1. wurtzite ZnO (space group P63mc), N on O's site next to a vacancy of O, charge +2, Cs symmetry, local vibrational mode: the only one: r2SCAN meta-GGA (remark: its lab check passed, but had no case like this) change in harmonic vibrational frequency on ¹⁵N labelling of the ¹⁴N atom of the defect -19.7 cm-1
2. cubic gallium arsenide, defect pair of gallium on the arsenic site and nitrogen at the arsenic position, charge -1, Cs symmetry, local vibrational mode: the highest of 3: r2SCAN meta-GGA (remark: a nearby empty level may soften the modes too much; the cell may be too small) change in harmonic vibrational frequency on ¹⁵N labelling of the ¹⁴N atom of the defect -15.2 cm-1
3. α-aluminum oxide (space group R-3c), defect pair of carbon at the oxygen position and gallium at the aluminum position, charge +3, C1 symmetry, local vibrational mode: the 2nd highest of 2, an asymmetric O-C-O stretch: r2SCAN meta-GGA (remark: its lab check passed, but had no case like this) ¹²C→¹³C isotope shift of the harmonic frequency for the defect's C atom -20.1 cm-1, Δω<sub>harm</sub> (¹⁶O → ¹⁸O at an O site 1.43 Å from the defect C) -11.8 cm-1
4. wurtzite gallium nitride (space group P6<sub>3</sub>mc), defect pair of aluminum at the gallium position and boron at the gallium position, charge +1, Cs symmetry, local vibrational mode: the highest of 10 found about its light atoms: r2SCAN meta-GGA (remark: further local modes may be missing) ¹¹B→¹⁰B isotope shift of the harmonic frequency for the defect's B atom 30.5 cm-1
5. 4H-silicon carbide (space group P6<sub>3</sub>mc), defect pair of phosphorus at the silicon position and an oxygen interstitial, 4H polytype, charge -1, Cs symmetry, local vibrational mode: the highest of 5, mostly of atoms other than the defect's O and P, in a phonon gap: r2SCAN meta-GGA (remark: its lab check passed, but had no case like this) Δν<sub>harm</sub> (¹²C→¹³C, one C at 1.91 Å from defect P) -16.3 cm-1
6. zinc-blende aluminum arsenide (space group F-43m), defect pair of oxygen at the arsenic position and oxygen at the arsenic position, charge +2, C2v symmetry, local vibrational mode: the 3rd highest of 10 found about its light atoms, shared by the defect's O and O: r2SCAN meta-GGA (remark: further local modes may be missing) ¹⁶O → ¹⁸O isotope shift of the harmonic frequency (both defect O atoms substituted) -18.2 cm-1
7. cubic BAs (space group F-43m), interstitial H, charge +1, Cs symmetry, local vibrational mode: the 3rd highest of 3, in a phonon gap: r2SCAN meta-GGA (remark: its lab check passed, but had no case like this; less sure, as it changed much with one k-point) H→D isotope shift of the defect's harmonic vibrational frequency -30.1 cm-1, ratio of harmonic wavenumbers before and after replacing the H atom in the defect with deuterium 1.089, harmonic isotope shift for ¹¹B → ¹⁰B at a B atom 1.26 Å from the defect's H 8.8 cm-1
8. HZO (space group Pc), defect pair of aluminum at the hafnium position and carbon at the oxygen position, polar orthorhombic phase, Hf and Zr in alternate (001) planes, charge +3, at a 3-fold site of O, C1 symmetry, local vibrational mode: the 2nd highest of 3, an asymmetric O-C-O stretch: r2SCAN meta-GGA (remark: its lab check passed, but had no case like this) ¹²C→¹³C isotope shift of the harmonic frequency for the defect's C atom -33.2 cm-1, Δω<sub>harm</sub> (¹⁶O → ¹⁸O at an O site 1.30 Å from the defect C) -18.4 cm-1
9. zinc-blende gallium phosphide, defect pair of silicon at the gallium position and zinc at the gallium position, charge 0, Cs symmetry, local vibrational mode: the 2nd highest of 3: r2SCAN meta-GGA isotopic shift Δν in the harmonic approximation (³⁰Si relative to ²⁸Si at the Si atom of the defect) -8.1 cm-1
10. c-indium(III) oxide, defect pair of silicon at the indium position and silicon at the indium position, charge +2, C1 symmetry, local vibrational mode: the 7th highest of 8 found about its light atoms: r2SCAN meta-GGA (remark: its lab check passed, but had no case like this; further local modes may be missing) harmonic isotope shift for ²⁸Si → ³⁰Si at both Si atoms of the defect -4.6 cm-1
11. diamond-cubic germanium (space group Fd-3m), defect pair of substitutional gallium and substitutional silicon, at the measured lattice, charge -1, C3v symmetry, local vibrational mode: the highest of 2, mainly a stretch of Ga-Si: r2SCAN meta-GGA isotopic shift Δν in the harmonic approximation (³⁰Si relative to ²⁸Si at the Si atom of the defect) -10.4 cm-1
12. beta-gallium(III) oxide, defect pair of magnesium at the gallium position and sulfur at the oxygen position, charge +3, at a 6-fold site of Ga and a 3-fold site of O, C1 symmetry, local vibrational mode: the 2nd highest of 2, mainly a stretch of O-S: r2SCAN meta-GGA (remark: its lab check passed, but had no case like this; may lie within the host's longitudinal optical band) vibrational isotope shift Δν in the harmonic approximation with the defect's S changed from ³²S to ³⁴S -7.2 cm-1